Simulation summary

At the LDA level, Nb₃W₃Mo₃Mn₂Fe [Imm2, #44] shows a density of states within about 0.4 eV of the Fermi energy of 0.745 states/eV per atom, a spin polarization P close to the Fermi level of 13.74 % and a maximum local spin moment of 1.008 μB.